Simulation summary

compound  system  functional  In-N bond length to the leaving ligand in the reactant [Å]  total bond order to the leaving ligand (Wiberg-Mayer analysis)  relaxed force constant of the breaking bond [N/m]  atoms-in-molecules (AIM) charge on the leaving ligand in the reactant [e]  bond snapping energy (electronic, unrelaxed fragments) [kJ/mol]
gas-phase reaction In(hmds)3 → In(hmds)2 + hmds  hmds: bis(trimethylsilyl)amido  PBE0-D3(BJ)  2.057  0.79  237  -0.56  366